amorphous In-Ga-Zn oxide (In:Ga:Zn = 1:3:6), Ga atom (bonded to 4 O; to 5 O without the defect; 2.40 Å from the defect) at an O vacancy holding one H (charge -1; as H on metal; the missing O was bonded to 2 Ga and 1 Zn; nearest metals Ga at 1.8 Å, Zn at 2.0 Å, Ga at 2.4 Å, Zn at 2.5 Å and Zn at 3.1 Å) | r2SCAN (remark: such values missed their lab check; a learned potential made the glass; it may ionize in a larger cell; metals trap two of the electrons, and in HSE06 such forms are almost never as stable as charge +1) | C_Q(⁷¹Ga) 24.8 MHz | asymmetry parameter η of the electric field gradient tensor 0.87
the reaction CCH2CHC* + O* → CCHCHC* + OH* on Rh(211) | rev-vdW-DF2 | length of the breaking C-H bond in the transition state 1.38 Å | H-O bond length in the transition state (forming bond) 1.27 Å | imaginary frequency of the transition state (magnitude, rigid slab) 1492 cm⁻¹ | q$_{ads}$(TS), net Bader charge -1.10 e | E$_{ZPE}$(TS) − E$_{ZPE}$(IS) -0.14 eV
the gas-phase ion-pair formation e⁻ + TiHF → TiF⁺ + H⁻ + e⁻ | ωB97M-V//ωB97X-D3(BJ) (remark: not checked against measurements) | thermochemical onset at 0 K 8.91 eV
aqueous-phase reaction of OH⁻ with SiH(SiH$_{3}$)$_{2}$-SiH$_{3}$ (Si cluster model) that breaks the Si-Si bond, plus 3 explicit H2O, etchant conc. 1 M, proceeding associatively | ωB97M-V/C-PCM//B3LYP-D4 (remark: this method missed its lab check) | relative Gibbs energy of the pre-reactive complex (25 °C, separated reactants as zero) 40.8 kJ/mol | ΔG‡(TS1) vs. separated reactants (Si–O formation, 25 °C) 44.7 kJ/mol | Gibbs free energy at 25 °C of adduct intermediate Int1 referenced to the infinitely separated reactants 27.3 kJ/mol | free energy of the Si–Si cleavage transition state TS2 at 25 °C relative to the reactants at infinite separation 57.4 kJ/mol | G(INT2) − G(separated reactants) at 25 °C (bond broken, new group on the center) 39.2 kJ/mol | relative Gibbs energy of the third transition state (hydrogen transfer, 25 °C, separated reactants = 0) 42.4 kJ/mol
pair of neutral Ir and Hg atoms in vacuum, lowest-energy state found, with respect to the isolated atoms | scalar-relativistic LDA (remark: not checked against measurements) | interatomic potential at 0.45 Å 8045.9 eV | interatomic potential at 0.5 Å 5577.0 eV | interatomic potential at 0.6 Å 2881.4 eV | interatomic potential at 0.7 Å 1604.7 eV | interatomic potential at 0.8 Å 932.1 eV | interatomic potential at 0.9 Å 559.0 eV
one Ru atom on free-standing graphene with a single C vacancy, at 4% biaxial tension | r²SCAN+rVV10 (remark: not checked against measurements; leaving the opening costs more) | out-of-plane migration barrier through the layer from the landing site 2.10 eV
a-SiO$_{2}$ with an OH site density of 4.1 sites/nm², reaction O-[C4H12NSi]* + HfCp2Me2 → O-Hf(C5H5)2Me* + [C4H12NSi]Me (HfCp2Me2 = bis(cyclopentadienyl)dimethylhafnium) at a full inhibitor layer of bis(dimethylamino)dimethylsilane (bound by SiMe2(NMe2)2 + H* → SiC4H12N* + C2H7N; 2.1 per nm²), A = 1.45 nm², P = 10 Pa | transition-state theory on r²SCAN+rVV10 (remark: not checked against measurements; a higher saddle may lie on the way; from a constrained structure, not a true saddle; one patch of a glass that a learned potential made; the slab has a lower form; with estimated vibrations) | log10 A (s⁻¹), reaction from the adsorbed state, 250 °C 11.4 | log10 of the first-order rate constant for reaction of the adsorbed species, in s⁻¹, at 250 °C -15.8
gaseous BH2Et, name: ethylborane | binary-encounter-Bethe (BEB) theory on Hartree-Fock orbitals with an ωB97M-V threshold (remark: not checked against measurements) | maximum total electron-impact ionization cross section 8.23 Å² | electron energy at which the ionization cross section peaks 72 eV
interlayer of nitrogen (8 atoms/nm²) sandwiched between Si-terminated (111) surfaces of fluorite-structure NiSi$_{2}$, bottom layer first, close-packed rows kept parallel, leads in twinned orientation | r2SCAN (remark: an idealized interface; a lower structure may exist) | average net charge of the interlayer's nitrogen atoms from Bader partitioning -2.37 e | shortest N–Si interatomic distance 1.71 Å | shortest N–Ni interatomic distance 2.74 Å
P21/c monoclinic Hf$_{0.5}$Zr$_{0.5}$O$_{2}$ with cation-site Nb (6.25%) and anion-site N (3.12%), zero pressure, one Hf$_{15}$Zr$_{15}$Nb$_{2}$O$_{62}$N$_{2}$ SQS | r²SCAN+rVV10 | average Bader charge of Nb 2.78 e | average Bader charge of Hf 2.72 e | average Bader charge of Zr 2.67 e | average Bader charge of O -1.34 e | average Bader charge of N -1.61 e
amorphous In-Ga-Zn-O (In:Ga:Zn = 4:2:3), O atom (neighbours Zn at 1.98 Å (which has 4 O), Zn at 2.03 Å (4 O), In at 2.15 Å (5 O), In at 2.28 Å (4 O); 2.82 Å from the defect) at an O vacancy (charge 0; the missing O was bonded to 2 In and 2 Zn; nearest metals In at 2.1 Å, Zn at 2.1 Å, Zn at 2.6 Å, In at 3.2 Å and In at 3.5 Å) | HSE06 ΔSCF on r²SCAN geometries (remark: not checked against measurements; a learned potential made the glass; it may ionize in a larger cell; includes a lasting rearrangement of the glass) | O 1s XPS binding energy shift vs. the mean over O atoms in the defect-free film -0.22 eV
a-HfO$_{2}$ with an OH site density of 6.7 sites/nm², reaction ZrCl4 → ZrCl3* + Cl*, A = 1.19 nm², P = 10 Pa | transition-state theory on HSE06-D3(BJ)//r²SCAN+rVV10 (remark: r2SCAN+rVV10 missed its lab check on sticking probabilities; includes a surface proton's move; one patch of a glass that a learned potential made) | log10 of the first-order rate constant for reaction of the adsorbed species, in s⁻¹, at 250 °C 4.7
wurtzite aluminium nitride, Sb at the Al position | HSE06 (remark: the host's gap may be too narrow) | ε(0/+2) − E$_{v}$ 3.22 eV | E$_{c}$ − ε(0/+2) 2.37 eV
fcc cobalt metal, Li on a lattice site | RPBE (remark: this method missed its lab check) | principal value of the isotropic elastic dipole tensor, P (positive = expansive) 0.9 eV
the reaction RuCp2(g) + 2.024 Al(CH3)3(g) → RuAl(s) + 1.024 Al(CH3)2Cp(g) + 4/3 CpH(g) + 47/21 CH4(g) | r²SCAN+rVV10//rev-vdW-DF2 (remark: this method missed its lab check, putting depositions too far uphill) | ΔE$_{rxn}$ (electronic) -2.08 eV | thermodynamic driving force as ΔG of reaction at 200 °C, each gas at 1 bar -2.75 eV | thermodynamic driving force as ΔG of reaction at 300 °C, each gas at 1 bar -2.89 eV | thermodynamic driving force as ΔG of reaction at 400 °C, each gas at 1 bar -3.03 eV
bare α-MoO3(010), recoil ejection of O from the surface, T = 0 K, cell area A = 1.29 nm², E$_{recoil}$ = 7.439 eV, outward and ⊥ surface, outermost O bound to 1 surface Mo, single trajectory | r²SCAN molecular dynamics | normal kinetic energy of the O atom at 6.2 fs 4.37 eV | normal kinetic energy of the O atom at 14.95 fs 2.01 eV | normal kinetic energy of the O atom at 28.15 fs 0.85 eV | normal kinetic energy of the O atom at 45.93 fs 0.46 eV
O adsorbed on clean Al(110), coverage 4.4 nm⁻², reaction O(g) → O(surface), in-plane supercell area: 0.90 nm2 | r²SCAN+rVV10 (remark: this method missed its lab check; a rebuilt layer, which a real surface needn't reach) | coverage-averaged reaction energy, 0 → this coverage -7.40 eV
4H-carborundum (space group No. 186), P at the Si position neighboring an interstitial N atom, 4H polytype, charge +1, spin 1/2, on the quasi-cubic site of Si, about C1 symmetry, nucleus: C with 4 Si at 1.86 to 1.88 Å, 2.83 Å from the atom with the most spin, mean of 2 alike | PBEsol on HSE06 geometries | isotropic HFCC for ¹³C 12.1 MHz | b(¹³C) (where A∥ = a + 2b) 2.76 MHz | local spin population from Voronoi analysis 0.026 electrons
polar o-Hf$_{0.5}$Zr$_{0.5}$O$_{2}$ with 6.25% of the cations replaced by La and 1.56% of the O sites left vacant as compensation, Hf$_{15}$Zr$_{15}$La$_{2}$O$_{63}$ SQS (one configuration), (001) film, in-plane strain +1% biaxial, single domain, long axis labelled 1, polarization axis labelled 3 with its sense taken from the fluorite parent | PBEsol (remark: not checked against measurements) | elastic stiffness constant C$_{44}$ 79 GPa | elastic stiffness constant C$_{55}$ 68 GPa | elastic stiffness constant C$_{66}$ 98 GPa
Ni(111) with adsorbed SiH$_{3}$OC(CH$_{3}$)(CHC(CH$_{3}$)(O)) | detailed balance with unit sticking on optB88-vdW//rev-vdW-DF2 (remark: the same calculation in rev-vdW-DF2 missed its lab check on binding energies; a lower, chelated state may have been missed; some starts fell apart, so it may be short-lived) | log10 of the rate constant for desorption in s⁻¹ at 200 °C 7.8 | log10 of the rate constant for desorption in s⁻¹ at 300 °C 9.4 | log10 of the rate constant for desorption in s⁻¹ at 400 °C 10.5
diamond-cubic Ge (space group Fd-3m), In on Ge's site, charge -1 | r2SCAN | onsite force constant Φ$_{ii}$ of the indium atom along any direction 10.4 eV/Å²
amorphous In-Zn oxide (In:Zn = 1:3), Zn atom (bonded to 3 O at 1.91 to 1.95 Å), defect-free, quenched sample 3 | r2SCAN (remark: such values missed their lab check; a learned potential made the glass) | QCC C_Q for Zn-67 45.5 MHz | asymmetry parameter η of the electric field gradient tensor 0.23
bilayer heterojunction with a WS$_{2}$ top layer and a polar CuGaP$_{2}$Se$_{6}$ bottom layer, 2×2/1×1 interface, polar sheet strained to commensurability, its P toward WS$_{2}$, Cu-side contact | rev-vdW-DF2 (remark: not checked against measurements) | interlayer BE 18.92 meV/Å² | vertical separation between the closest atomic planes of neighboring layers 3.310 Å | change in electrostatic potential from the vacuum below to the vacuum above 0.227 V
gas-phase dissociative ionization e⁻ + Ru(CO)4(NCMe) → Ru(CO)3(NCMe) + CO⁺ + 2 e⁻, NCMe: acetonitrile | B2GP-PLYP-D3(BJ)//ωB97X-D3(BJ) (remark: not checked against measurements) | thermochemical onset at 0 K 15.19 eV